Calculated properties

According to transition-state theory on r2SCAN+rVV10 (no better than guessing on published processes), the initial uptake of tetrakis(dimethylamido)hafnium after the inhibitor pyrrole (100 Pa; a layer with a one-molecule gap in each cell wherever it stays) on clean W(110) vs. amorphous HfO2 with 6.7 OH/nm² (precursor at 10 Pa) (remark: this method missed its lab check on sticking probabilities; first steps on ideal surfaces, not a film's selectivity; one patch of a glass that a learned potential made; this approach missed its lab check on selectivity; uptake on HfO2 is rough; uptake on W(110) may be too low) has a log10 of the uptake rate ratio of W(110) to HfO2 at 150 °C of 0.0.